Simulation summary

Calculations on a neutral Bi vacancy in BiSbTe [Pnma] (24-atom cell, from the pure elements) with r2SCAN yield a formation energy E_f of 1.38 eV. Calculations on a neutral Mo self-interstitial in TaMoS2Se2 [P3m1] (36-atom cell, from the pure elements) with PET-MAD-S 1.6 (machine-learned potential) (remark: doubtful: it includes the strain energy of another functional's geometry) yield a formation energy E_f of 2.63 eV. Calculations on a neutral F vacancy (site 2 of 3) in ordered Rb0.8K0.2F [Immm] (30-atom cell, from the pure elements) with PBEsol yield a formation energy E_f of 6.07 eV. With PBEsol, we obtain for a neutral As vacancy (next to 2 Ga and 2 In) in In7GaP6As2 [Pm] (32-atom cell, from the pure elements) a formation energy E_f of 2.50 eV.